orthorhombic K2PdAs2 in Cmcm, (100) facet, 6.6-Å-thick slab; PET-MAD-S 1.6 (machine-learned potential); surface formation energy 0.24 J/m²